DFT results

crystal	symmetry	experimental value	method	result
orthorhombic Ti3Se	Cmcm	-	r²SCAN	theoretical density 5.67 g cm⁻³; E_hull (compound itself excluded from the hull) 3 meV per atom; cohesive energy 4.85 eV per atom; DOS(E_F) 0.66 per eV per atom
triclinic V4O5F7	P1	-	r²SCAN+U	theoretical density 3.51 g cm⁻³; E_hull (compound itself excluded from the hull) 3 meV per atom
orthorhombic Li3VO4 (lithium orthovanadate)	Pmn2_1	-	r²SCAN+rVV10	theoretical density 2.73 g cm⁻³; E_hull (compound itself excluded from the hull) -147 meV per atom; cohesive energy 5.22 eV per atom
rhombohedral Ho3FeO6	R-3	-	r²SCAN	theoretical density 8.03 g cm⁻³; E_hull (compound itself excluded from the hull) 36 meV per atom
Mg3ZnS4	P-43m	-	r²SCAN	theoretical density 2.54 g cm⁻³; E_hull (compound itself excluded from the hull) 32 meV per atom; cohesive energy 3.76 eV per atom
monoclinic LaSbS3	P2_1/c	-	r²SCAN+rVV10	theoretical density 4.61 g cm⁻³; E_hull (compound itself excluded from the hull) 36 meV per atom; cohesive energy 4.64 eV per atom
Y2S3	C2/m	Y2S3 (P21/m): cohesive energy = 5.91 eV per atom (heats of formation); Y2S3 (monoclinic, P21/m): density = 3.91 g/cm³	r²SCAN	theoretical density 3.55 g cm⁻³; E_hull (compound itself excluded from the hull) 86 meV per atom; cohesive energy 5.74 eV per atom
orthorhombic Ca2Cu2Si3	Cmcm	-	r²SCAN	theoretical density 3.87 g cm⁻³; E_hull (compound itself excluded from the hull) 63 meV per atom; cohesive energy 4.14 eV per atom; DOS(E_F) 0.28 per eV per atom
orthorhombic Nd2O2(CO3) (neodymium oxycarbonate)	Cmcm	Nd2O2(CO3) (P63/mmc): density = 5890 kg/m³, or 5.89 g/cm³	r²SCAN+rVV10	theoretical density 5.87 g cm⁻³; E_hull (compound itself excluded from the hull) -66 meV per atom
K2NiF4-type K2CoF4	I4/mmm	density = 3.22 g/cm³	r²SCAN	theoretical density 3.30 g cm⁻³; E_hull (compound itself excluded from the hull) -10 meV per atom; cohesive energy 4.13 eV per atom
monoclinic HfTe3 (hafnium tritelluride)	P2_1/m	-	rev-vdW-DF2	theoretical density 8.10 g cm⁻³; E_hull (compound itself excluded from the hull) -6 meV per atom; DOS(E_F) 0.33 per eV per atom
orthorhombic ZrTa2C	Cmmm	-	r²SCAN	theoretical density 11.87 g cm⁻³; E_hull (compound itself excluded from the hull) 67 meV per atom; cohesive energy 7.78 eV per atom; DOS(E_F) 0.55 per eV per atom
Sc2TcSi2	P4/mbm	-	r²SCAN	theoretical density 4.87 g cm⁻³; E_hull (compound itself excluded from the hull) 2 meV per atom; cohesive energy 5.55 eV per atom; DOS(E_F) 0.46 per eV per atom
orthorhombic Rb3Tl3Bi2	Cmcm	-	r²SCAN	theoretical density 6.47 g cm⁻³; E_hull (compound itself excluded from the hull) 6 meV per atom; cohesive energy 1.97 eV per atom; DOS(E_F) 0.20 per eV per atom
trigonal Sm2O2Se	P-3m1	-	HSE06+D3	theoretical density 7.62 g cm⁻³; E_hull (compound itself excluded from the hull) -122 meV per atom
rhombohedral Fe5Co4Ge	R-3m	-	r²SCAN	theoretical density 8.52 g cm⁻³; E_hull (compound itself excluded from the hull) 8 meV per atom; cohesive energy 4.79 eV per atom; DOS(E_F) 0.24 per eV per atom
monoclinic Li2Ti3NbN6	C2/m	-	r²SCAN	theoretical density 4.87 g cm⁻³; E_hull (compound itself excluded from the hull) -2 meV per atom; cohesive energy 5.90 eV per atom; DOS(E_F) 0.16 per eV per atom
orthorhombic Mn8Si2B3	Pmmn	-	r²SCAN	theoretical density 6.23 g cm⁻³; E_hull (compound itself excluded from the hull) 65 meV per atom; cohesive energy 4.45 eV per atom; DOS(E_F) 0.37 per eV per atom
La2SnO	Cmcm	-	r²SCAN	theoretical density 6.18 g cm⁻³; E_hull (compound itself excluded from the hull) 16 meV per atom; cohesive energy 5.56 eV per atom; DOS(E_F) 0.09 per eV per atom
monoclinic Cd4GeSe6	Cc	density = 5.57 g/cm³ (monoclinic, directly measured density)	r²SCAN+rVV10	theoretical density 5.69 g cm⁻³; E_hull (compound itself excluded from the hull) 1 meV per atom; cohesive energy 2.94 eV per atom
orthorhombic GaTiTaO6	Pna2_1	-	r²SCAN	theoretical density 6.93 g cm⁻³; E_hull (compound itself excluded from the hull) 4 meV per atom; cohesive energy 6.51 eV per atom
monoclinic LaGaTe2	P2_1/m	-	r²SCAN+rVV10	theoretical density 6.56 g cm⁻³; E_hull (compound itself excluded from the hull) 23 meV per atom; cohesive energy 4.33 eV per atom
monoclinic NaLiGa2Si4O12	C2	-	r²SCAN	theoretical density 3.81 g cm⁻³; E_hull (compound itself excluded from the hull) 10 meV per atom; cohesive energy 5.75 eV per atom
orthorhombic BaSrMgP2	Cmc2_1	-	r²SCAN+rVV10	theoretical density 3.66 g cm⁻³; E_hull (compound itself excluded from the hull) -22 meV per atom; cohesive energy 3.86 eV per atom